DFT results

- hexagonal tantalum arsenide (TaAs) in No. 187: PBE mean atomic volume 18 A^3/atom
- HAlO2 in Pa-3, +1.6% uniaxial strain along [001]: PBE direction-averaged hole mass mh (harmonic mean) 1.093 m0
- trigonal ordered Cd0.5Hg0.5Te in No. 156, -3% uniaxial strain along [11-20], other dimensions held: PBEsol+D3 (remark: without LO-TO splitting) highest optical phonon frequency at Γ 177 1/cm
- monoclinic Sr2ScNbO6 in No. 15: PBEsol ΔEf -3.2 eV atom⁻¹
- wurtzite indium phosphide, -1% biaxial strain in the (11-20) plane: PET-OMat-S+D3(BJ) (machine-learned potential) ΔE vs. the undeformed cell 1.857 meV per atom, half-trace of the in-plane stress tensor (compression negative) -1.181 GPa
- monoclinic Sr2SnRuO6 in No. 12: MACE-MPA-0 (machine-learned potential) mean atomic volume 13 A^3/atom
- Cd2PI in P3m1: HSE06@PBE computed direct band gap 0.841 eV
- tetragonal Sb2Te in No. 129: PBE+D3(BJ) lattice parameter along the a axis 3.716 angstrom, cell parameter along the c axis 12.08 angstrom, density ρ 7.386 g/cm3, mean NN distance 3.067 angstrom